DFT results

| Crystal | Case | Method | Remark | Aluminum-27 nuclear quadrupole coupling eQV_zz/h [MHz] | N↑ − N↓ in the atom's Voronoi cell [electrons] |
|---|---|---|---|---|---|
| w-AlN | Zn_Al–Va_Al center, charge 0, spin 1, about Cs symmetry, nucleus: Al with 4 N at 1.84 to 1.89 Å, 1.89 Å from the atom with the most spin, mean of 2 alike | DD-PBE0 on HSE06 geometries | the ground state is unsure; may be spin-contaminated | 4.61 | 0.001 |
| α-Al2O3 | Ge_Al–Zn_Al center, charge -1, spin 1/2, about C3 symmetry, nucleus: Al with 6 O at 1.85 to 2.00 Å, 3.56 Å from the atom with the most spin, mean of 3 alike | DD-PBE0 on HSE06 geometries | this charge is never the stable one | -3.98 | 0.002 |